DFT results

Compound; Symmetry; System; Functional; Remark; Substitution energy [eV]
CuSiO3; Pmma; Pt substituting for Cu, 1 in 6; r²SCAN+rVV10; not the ground state; 1.67
Mo; No. 229; substitutional Sc atom, on 1 of 32 sublattice sites; DFT (PBEsol); doubtful; -0.27
In5AlN5As; No. 1; Cd at the In position (site 3 of 5), on 1 of 10 sublattice sites; r2SCAN meta-GGA; -; 0.82
HfGeSiN4; Cm; Ta substituting for Hf (6-fold site), 1 in 4; DFT (PBEsol); -; 1.51
Ti2Te; No. 139; Pb at the Ti position, on 1 of 18 sublattice sites; r2SCAN meta-GGA; -; 2.17
Ga2PAs; No. 6; Se at the P position (site 1 of 4), on 1 of 8 sublattice sites; PET-OMat-S (machine-learned potential); -; 0.05
Ba2Ag4Ga3Al; No. 21; Cu at the Ag position (site 1 of 3), on 1 of 12 sublattice sites; DFT (PBEsol); -; 0.20
MgIrP; P21/c; Pt substituting for Ir, 1 in 8; r²SCAN+rVV10; -; 0.09